{"formula": "WSi2", "sg": "I4/mmm", "case": "Sb on Si's site", "xc": "RPBE on r²SCAN geometries", "remark": "not checked against measurements; may not be converged with the cell's size", "Sb impurity formation energy, referenced to bulk Sb and bulk Si [eV]": 2.70}